First-principles data

Q: What does HISS give for V5Au [Cmmm]?
A: The lowest zone-center optical phonon frequency (negative if imaginary) is 133.3 cm-1.

When GaN (P63mc) is measured, the thermal conductivity is 200 W/(m K) (single crystal, 1e+18 carriers per cm³, in the basal plane, 298 K, n-type, laser flash) and the thermal conductivity is 2 W/(cm K) (single crystal, 1e+18 carriers per cm³, along c, 298 K, n-type, laser flash). When unstrained GaN (P63mc) is measured, the thermal conductivity is 2 W/(cm K) (approximate).
Task: estimate the DFT-r2SCAN result for wurtzite GaN ([1-100] axis strained uniaxially by +1.2%).
Answer: lowest zone-center optical phonon frequency (negative if imaginary) 137.3 cm-1, Tr(κL)/3 at 300 K 223.2 W m-1 K-1, κL perpendicular to c at 300 K 223.4 W m-1 K-1, c-axis lattice thermal conductivity at 300 K 222.9 W m-1 K-1 and mean κ_lat of the monoisotopic crystal at T = 300 K 309.6 W m-1 K-1

Q: What does DFT (LDA) give for TiMnTe4 [P-3m1, No. 164] (remark: without LO-TO splitting)?
A: The highest-frequency Γ mode without LO–TO splitting is 285 cm-1.

Task: estimate the r2SCAN+rVV10 result for NbV2S6 [R-3, No. 148] (remark: doubtful).
Answer: enthalpy of formation -1.17 eV per atom

Q: What does PBEsol+DMFT give for YCuNiP2 [I-4m2, No. 119]?
A: The largest long-lived d-shell local moment in the paramagnetic state is 0.037 Bohr magnetons, the largest instantaneous d-shell magnetic moment is 0.953 Bohr magnetons and the quasiparticle mass renormalization is 1.063.

Task: estimate the DFT-PBEsol result for LaZnGa2Al4 [P4/mmm].
Answer: ρ(300 K) 18.4 μΩ cm

Task: estimate the PBEsol+DMFT result for NiPtF6 [R-3] (-1.5% biaxial strain in the (10-10) plane).
Answer: computed band gap 2.92 eV

Q: What does DFT-r2SCAN give for Mo2Si [I4/mcm, No. 140]?
A: The average volume per atom is 14.4 A^3/atom.

Q: What does DFT-HSE06 give for ZrNb2Mo3 [P4/mmm, No. 123] (using the TiNb2Mo3 cell parameters)?
A: The DOS within ~0.2 eV of EF is 0.802 states/eV per atom.

Q: What does DFT-r2SCAN give for SrIn2S2Se2 [Cccm, No. 66]?
A: The average volume per atom is 28.0 A^3/atom.

Task: estimate the DFT-HSE06 result for Ca5NbO6 [C2/m, No. 12] ([100] axis strained uniaxially by +2.4%) (remark: doubtful: this method may have relaxed the cell to another structure than the given one).
Answer: DOS within ~0.4 eV of EF 0.211 states/eV per atom

Task: estimate the DFT-r2SCAN result for Sn2SeS3 [R-3m] (+2.4% biaxial strain in the (0001) plane).
Answer: average volume per atom 25.5 A^3/atom